Computed values

compound & space group & case & method & result \\
\hline
niobium pentabromide (NbBr$_{5}$) & P$\bar{1}$, triclinic & geometry: r2SCAN-rVV10 & DD-RSH-CAM with spin-orbit coupling & calculated smallest direct gap 3.15 eV \\
Zr3Al & Pm-3m & - & OFR2 & stiffness matrix element C33 156 GPa; stiffness matrix element C44 81.2 GPa; stiffness matrix element C66 81.2 GPa \\